Simulation summary

At the DFT (r2SCAN) level, K5BaNb6O18 (P-3m1, #164) shows a volume per atom of 12.9 Å³/atom.